Computed values

1. MnPd5 (Cmmm, orthorhombic): LDA formation energy -0.06 eV per atom
2. SeO2 (P42/mbc), -1% biaxial strain in the (001) plane: r2SCAN+D3(BJ) (remark: without LO-TO splitting) highest zone-center phonon 944 cm⁻¹
3. Mn2FeNi (Pmm2, orthorhombic): MACE-MPA-0 (machine-learned potential) (remark: without LO-TO splitting) highest zone-center phonon 246 cm⁻¹
4. LiO8 (C2, monoclinic), (001) in-plane biaxial strain of -2.4%, no out-of-plane cell relaxation: PBEsol density of states within about 0.2 eV of the Fermi level 0.244 states/eV per atom, energy relative to the unstrained cell 3.684 meV/atom, mean in-plane stress, positive in tension -2.690 GPa